First-principles data

beta-SeO2; an optimally tuned hybrid (PBE-based); optimally tuned short-range exact-exchange fraction: 24.6 %; spread Ω of the Wannier function used in the optimal tuning: 1.12 Å²
LiSr3AlAs2Se2 (P2/m); an optimally tuned hybrid (PBE-based); optimally tuned short-range exact-exchange fraction: 30.2 %; spread Ω of the Wannier function used in the optimal tuning: 3.23 Å²
SrBi2O6 (P-31m); an optimally tuned hybrid (PBE-based); optimally tuned short-range exact-exchange fraction: 19.9 %; spread Ω of the Wannier function used in the optimal tuning: 0.96 Å²
GaAlSb2 (P-4m2); an optimally tuned hybrid (PBE-based); optimally tuned short-range exact-exchange fraction: 27.0 %; spread Ω of the Wannier function used in the optimal tuning: 3.84 Å²
Mg2OSe (Pmmn); an optimally tuned hybrid (PBE-based); optimally tuned short-range exact-exchange fraction: 36.9 %; spread Ω of the Wannier function used in the optimal tuning: 2.23 Å²
Al4Sb3As (P-43m); an optimally tuned hybrid (PBE-based); optimally tuned short-range exact-exchange fraction: 30.0 %; spread Ω of the Wannier function used in the optimal tuning: 3.76 Å²
Bi3SbS6 (Pc); an optimally tuned hybrid (PBE-based); optimally tuned short-range exact-exchange fraction: 19.7 %; spread Ω of the Wannier function used in the optimal tuning: 3.11 Å²
MgZnO2 (Fd-3m); an optimally tuned hybrid (PBE-based); optimally tuned short-range exact-exchange fraction: 28.3 %; spread Ω of the Wannier function used in the optimal tuning: 0.95 Å²